| Compound | System | Functional | Remark | Result |
|---|---|---|---|---|
| amorphous InGaZnO4 | O atom (bonded to 2 In and 1 Ga; to 3 In and 1 Ga without the defect; 2.23 Å from the defect) at an O vacancy (charge +2; the missing O was bonded to 2 In and 1 Zn; nearest metals Zn at 2.0 Å, In at 2.1 Å, In at 2.3 Å, Zn at 2.7 Å and Zn at 3.1 Å) | LAK on r2SCAN geometries | such values missed their lab check; a learned potential made the glass | quadrupole coupling C_Q of ¹⁷O 3.74 MHz |
| amorphous In-Ga-O with In:Ga = 3:1 | O atom (bonded to 4 In; to 3 In without the defect; 3.99 Å from the defect) at interstitial H (charge -1; as H on metal; nearest metals In at 1.8 Å, In at 1.9 Å, Ga at 2.8 Å, Ga at 3.2 Å and In at 3.5 Å) | r²SCAN | such values missed their lab check; a learned potential made the glass; usually not the lowest form at this charge | quadrupole coupling C_Q of ¹⁷O -2.93 MHz; field-gradient asymmetry η 0.19 |
| amorphous oxide with a metal composition of In:Ga:Zn = 2:1:2 | O atom (bonded to 1 In, 1 Ga and 1 Zn; 3.85 Å from the defect) at interstitial H (charge -1; as a hydroxyl; nearest metals Ga at 2.3 Å, In at 2.4 Å, Zn at 2.7 Å, In at 2.7 Å and Zn at 2.8 Å) | HSE06 on r2SCAN geometries | such values missed their lab check; a learned potential made the glass; it may ionize in a larger cell; metals trap two of the electrons, and in HSE06 such forms are almost never as stable as charge +1 | quadrupole coupling C_Q of ¹⁷O 4.84 MHz |
| amorphous oxide with a metal composition of In:Ga:Zn = 1:3:2 | O atom (bonded to 1 In and 2 Ga at 1.83 to 2.35 Å), defect-free quenched configuration #4 | r2SCAN with semicore states | such values missed their lab check; a learned potential made the glass | quadrupole coupling C_Q of ¹⁷O 5.19 MHz |
| amorphous oxide with a metal composition of In:Ga:Zn = 4:2:3 | O atom (bonded to 3 In; 2.77 Å from the defect) at an O vacancy (charge 0; the missing O was bonded to 2 In and 2 Ga; nearest metals Ga at 1.5 Å, Ga at 1.9 Å, In at 2.4 Å, In at 2.5 Å and Zn at 3.5 Å) | LAK on r2SCAN geometries | such values missed their lab check; a learned potential made the glass; it may ionize in a larger cell | quadrupole coupling C_Q of ¹⁷O 4.38 MHz |
| amorphous oxide with a metal composition of In:Ga:Zn = 1:2:1 | O atom (bonded to 1 In, 1 Ga and 1 Zn; 3.54 Å from the defect) at interstitial H (charge +1; as a hydroxyl; nearest metals Zn at 2.5 Å, Zn at 2.5 Å, Zn at 2.5 Å, Ga at 3.2 Å and Ga at 3.2 Å) | r²SCAN | such values missed their lab check; a learned potential made the glass | quadrupole coupling C_Q of ¹⁷O 5.07 MHz; field-gradient asymmetry η 0.28 |
| In₂O₃ in the amorphous state | O atom (bonded to 4 In; 3.11 Å from the defect) at interstitial H (charge -1; as a hydroxyl; nearest metals In at 2.7 Å, In at 2.7 Å, In at 2.8 Å, In at 3.0 Å and In at 3.1 Å) | LAK on r2SCAN geometries | such values missed their lab check; a learned potential made the glass; it may ionize in a larger cell; metals trap two of the electrons, and in HSE06 such forms are almost never as stable as charge +1 | quadrupole coupling C_Q of ¹⁷O -1.95 MHz |
| amorphous In-Ga-Zn oxide (In:Ga:Zn = 5:1:3) | O atom (bonded to 2 In, 1 Ga and 1 Zn; 3.37 Å from the defect) at interstitial H (charge +1; as a hydroxyl; nearest metals In at 2.3 Å, In at 2.5 Å, In at 2.6 Å, Ga at 2.6 Å and In at 3.2 Å) | HSE06 on r2SCAN geometries | such values missed their lab check; a learned potential made the glass | quadrupole coupling C_Q of ¹⁷O 4.27 MHz |
| amorphous oxide with a metal composition of In:Ga:Zn = 5:1:6 | O atom (bonded to 1 In and 3 Zn; 3.33 Å from the defect) at an O vacancy holding one H (charge -1; as H on metal; the missing O was bonded to 1 In, 1 Ga and 1 Zn; nearest metals Ga at 1.6 Å, In at 2.2 Å, Zn at 2.9 Å, In at 3.3 Å and In at 3.5 Å) | r²SCAN | such values missed their lab check; a learned potential made the glass; it may ionize in a larger cell; metals trap two of the electrons, and in HSE06 such forms are almost never as stable as charge +1 | quadrupole coupling C_Q of ¹⁷O -1.47 MHz; field-gradient asymmetry η 0.86 |
| amorphous oxide with a metal composition of In:Ga:Zn = 1:3:6 | O atom (bonded to 2 Ga and 1 Zn at 1.84 to 2.12 Å), defect-free quenched configuration #2 | LAK on r2SCAN geometries | such values missed their lab check; a learned potential made the glass | quadrupole coupling C_Q of ¹⁷O -4.32 MHz |
| amorphous oxide with a metal composition of In:Ga:Zn = 1:1:2 | O atom (bonded to 1 In and 3 Zn at 1.94 to 2.06 Å), defect-free quenched configuration #3 | r2SCAN with semicore states | such values missed their lab check; a learned potential made the glass; the sign means little, as η is near 1 | quadrupole coupling C_Q of ¹⁷O 2.53 MHz |
| amorphous oxide with a metal composition of In:Ga:Zn = 3:1:1 | O atom (bonded to 4 In; 3.72 Å from the defect) at interstitial H (charge -1; as a hydroxyl; nearest metals In at 2.7 Å, In at 2.7 Å, In at 3.0 Å, In at 3.3 Å and In at 3.5 Å) | r²SCAN | such values missed their lab check; a learned potential made the glass; it may ionize in a larger cell; metals trap two of the electrons, and in HSE06 such forms are almost never as stable as charge +1 | quadrupole coupling C_Q of ¹⁷O 2.81 MHz; field-gradient asymmetry η 0.21 |